DFT results

Crystal	Case	Functional	Remark	Result
gas-phase dissociative ionization e⁻ + SiH2(SiMe3) → SiH(SiMe3) + H⁺ + 2 e⁻	-	PBE0-D3(BJ)//ωB97X-D3(BJ)	not checked against measurements	thermodynamic energy threshold E_thr at 0 K 16.85 eV
splitting of chemisorbed CH2OH into adsorbed CHOH and a hydrogen adatom on Si-terminated TaSi2(10-12)	-	rev-vdW-DF2	-	d(C–H) at the transition state for the bond being cleaved 1.77 Å; magnitude of the imaginary frequency at the transition state in the rigid-slab approximation 825 cm^-1; net QTAIM charge on the adsorbate in the transition state -0.96 e; E_ZPE(TS) − E_ZPE(IS) -0.18 eV
gas-phase dissociative ionization e⁻ + MoO(acac)2 → MoO(acac)⁺ + acac + 2 e⁻	acac: acetylacetonato	ωB97M-V//ωB97X-D3(BJ)	not checked against measurements	thermodynamic energy threshold E_thr at 0 K 10.91 eV
amorphous In-Zn oxide (In:Zn = 5:1)	O atom (bonded to 3 In and 1 Zn; 2.80 Å from the defect) at an O vacancy (charge +2; the missing O was bonded to 4 In; nearest metals In at 2.1 Å, In at 2.2 Å, In at 2.4 Å, In at 2.8 Å and In at 3.6 Å)	HSE06 on r2SCAN geometries	such values missed their lab check; a learned potential made the glass	C_Q(¹⁷O) 5.21 MHz